Task: estimate the DFT-r2SCAN result for Ta<sub>4</sub>Ru<sub>3</sub> in P6/mmm, No. 191.
Answer: density 14.96 g/cm³, average nearest-neighbour interatomic distance 2.639 angstrom, lattice constant a 5.146 angstrom, lattice parameter c 4.971 angstrom and mean distance between the ruthenium site and the 12 closest atoms 2.775 angstrom